DFT-r2SCAN run on orthorhombic CaVO3 (space group Pnma), (100) surface, 10.6 Å film finished: magnetic moment = 0.2 μB/atom
DFT-HSE06 run on (110)-oriented barium titanate surface (space group C2/c, no. 15), 15.1 Å thick finished: average nearest-neighbor distance ⟨dNN⟩ = 1.944 Å, slab thickness between the outermost nuclei = 14.76 Å, shortest nearest-neighbor distance = 1.711 Å
DFT-r2SCAN run on NZnZr₂ (space group R-3m, no. 166), tin substituting for zirconium (Sn_Zr), substituted fraction x = 1/14 finished: average DOS within approximately ±0.4 eV of the Fermi level = 0.442 states/eV per atom
DFT-HSE06 run on (010)-oriented Al₃Zn surface (space group C2/m, no. 12), 5.6 Å thick finished: electron work function = 4.3 eV
DFT-HSE06 run on (110)-oriented Hf₃Rh₂Zr surface (space group P4/mmm, no. 123), 9.2 Å thick (remark: doubtful: it includes the strain energy of another functional's geometry) finished: surface energy per unit area = 1.6 J m⁻²
DFT-HSE06 run on CrCs₂I₆Li (space group P-3m1, no. 164), neutral oxygen interstitial defect (Oᵢ), pure-element reservoirs, 30-atom supercell (remark: doubtful: it includes the strain energy of another functional's geometry) finished: E_form = 2.2 eV
r2SCAN+rVV10 run on ReB2-type tungsten diboride (space group P6₃/mmc, no. 194), carbon substituting for boron (C_B), substituted fraction x = 1/16 finished: average DOS within approximately ±0.4 eV of the Fermi level = 0.152 states/eV per atom
MACE-MPA-0 (machine-learned potential) run on BeCdHg₂Te₄ (space group I-4, no. 82) finished: volume per atom = 33 Å3/atom
LAK run on PdPtS₄ (space group P2₁/c, no. 14), neutral sulfur vacancy defect (Vac_S) (next to 2 Pt and 1 S), 24-site supercell finished: calculated highest occupied to lowest unoccupied eigenvalue gap = 0.080 eV
DFT-r2SCAN run on Mg₆Sc₅Zr₃ (space group Amm2, no. 38) finished: mean separation ⟨d⟩ between scandium and its 12 closest neighbors = 3.209 Å
HSE06+D3 run on Mo2SSe2Te (space group Cm), sheet, 4 layers (remark: doubtful) finished: electron affinity (EA) = 3.9 eV
DFT-PBEsol run on KNa2Sb (space group Fm-3m) finished: a-axis lattice constant = 7.686 Å, ρ = 3.026 g/cm^3, average nearest-neighbor distance ⟨dNN⟩ = 3.328 Å, shortest nearest-neighbor distance = 3.328 Å; vs experimental value: a = 7.727 Å (X-ray diffraction)